Calculated properties

With PET-OMat-S (machine-learned potential), we obtain for Rh2CrAg (P4/mmm) (at the lattice parameters of MgCrRh2) a Voigt–Reuss–Hill shear modulus of 40.87 GPa, a polycrystalline Young's modulus (Hill) of 114.4 GPa, a stiffness matrix element C11 of 205.9 GPa, a stiffness matrix element C12 of 199.6 GPa, a stiffness matrix element C13 of 175.8 GPa and a stiffness matrix element C33 of 202.2 GPa. With GGA-PBEsol, we obtain for BeMg5SSe5 (R3) a bulk modulus B of 52 GPa. With PET-OMat-S (machine-learned potential), we obtain for ScK2H5 (P4/mmm) a softest optical mode frequency at q = 0 (negative if unstable) of -104.5 1/cm. Calculations on Li2TeF6 (P-31c) with r2SCAN+D3(BJ) (remark: doubtful: it includes the strain energy of another functional's geometry) yield a formation enthalpy of -2.6 eV per atom.